DFT results

- Hf2RuPdSb2 (No. 122): DFT-r2SCAN average self-force constant of Hf 181 N/m, average self-force constant of Ru 223 N/m, average self-force constant of Pd 160 N/m, average self-force constant of Sb 176 N/m
- Tl2SnF6 (No. 164): DFT-r2SCAN average self-force constant of Tl 27 N/m, average self-force constant of Sn 553 N/m, average self-force constant of F 110 N/m
- Gd2HfO5 (No. 63): DFT-r2SCAN average self-force constant of Gd 263 N/m, average self-force constant of Hf 354 N/m, average self-force constant of O 182 N/m
- Sr3Gd4O9 (No. 146): DFT-r2SCAN average self-force constant of Sr 110 N/m, average self-force constant of Gd 244 N/m, average self-force constant of O 128 N/m
- Ba2MnTiO6 (R-3m): r²SCAN+U average self-force constant of Ba 111 N/m, average self-force constant of Mn 422 N/m, average self-force constant of Ti 321 N/m, average self-force constant of O 175 N/m
- In4SbAs3 (No. 215): r²SCAN+rVV10 average self-force constant of In 123 N/m, average self-force constant of Sb 152 N/m, average self-force constant of As 141 N/m
- MgZn2P2 (No. 164): DFT-r2SCAN average self-force constant of Mg 46 N/m, average self-force constant of Zn 90 N/m, average self-force constant of P 134 N/m
- YCo3O6 (No. 12): r²SCAN+U average self-force constant of Y 185 N/m, average self-force constant of Co 519 N/m, average self-force constant of O 269 N/m
- CaLaNS (R3m): DFT-r2SCAN average self-force constant of Ca 92 N/m, average self-force constant of La 160 N/m, average self-force constant of N 93 N/m, average self-force constant of S 102 N/m
- EuCuSeF (No. 129): DFT-r2SCAN average self-force constant of Eu 101 N/m, average self-force constant of Cu 35 N/m, average self-force constant of Se 100 N/m, average self-force constant of F 75 N/m
- Cs3Er2Br9 (No. 167): r²SCAN+rVV10 average self-force constant of Cs 18 N/m, average self-force constant of Er 160 N/m, average self-force constant of Br 57 N/m
- Ca3ZrSi2O9 (No. 14): DFT-r2SCAN average self-force constant of Ca 127 N/m, average self-force constant of Zr 368 N/m, average self-force constant of Si 763 N/m, average self-force constant of O 273 N/m
- GdBiO3 (R-3): DFT-r2SCAN average self-force constant of Gd 214 N/m, average self-force constant of Bi 199 N/m, average self-force constant of O 129 N/m
- Li4P2S6 (P-3m1): DFT-r2SCAN average self-force constant of Li 26 N/m, average self-force constant of P 379 N/m, average self-force constant of S 145 N/m
- CuMoO3F2 (No. 11): DFT-r2SCAN average self-force constant of Cu 220 N/m, average self-force constant of Mo 779 N/m, average self-force constant of O 284 N/m, average self-force constant of F 118 N/m
- CoGa2S4 (No. 121): DFT-r2SCAN average self-force constant of Co 150 N/m, average self-force constant of Ga 177 N/m, average self-force constant of S 155 N/m
- CaCo2Si2 (I4/mmm): DFT-r2SCAN average self-force constant of Ca 104 N/m, average self-force constant of Co 218 N/m, average self-force constant of Si 195 N/m
- La3BiS6 (No. 148): r²SCAN+rVV10 average self-force constant of La 121 N/m, average self-force constant of Bi 111 N/m, average self-force constant of S 87 N/m
- Cu2HgSiS4 (No. 121): DFT-r2SCAN average self-force constant of Cu 58 N/m, average self-force constant of Hg 68 N/m, average self-force constant of Si 272 N/m, average self-force constant of S 161 N/m
- Sn3IrS8 (C2/m): r²SCAN+rVV10 average self-force constant of Sn 158 N/m, average self-force constant of Ir 283 N/m, average self-force constant of S 138 N/m
- CaBi2HfO6 (R3): DFT-r2SCAN average self-force constant of Ca 156 N/m, average self-force constant of Bi 183 N/m, average self-force constant of Hf 365 N/m, average self-force constant of O 150 N/m
- YVF5 (C2/c): r²SCAN+U average self-force constant of Y 270 N/m, average self-force constant of V 265 N/m, average self-force constant of F 113 N/m
- Ba2Hf7O16 (No. 148): DFT-r2SCAN average self-force constant of Ba 152 N/m, average self-force constant of Hf 348 N/m, average self-force constant of O 205 N/m
- CdCl2-type CdBr2: r²SCAN+rVV10 average self-force constant of Cd 75 N/m, average self-force constant of Br 62 N/m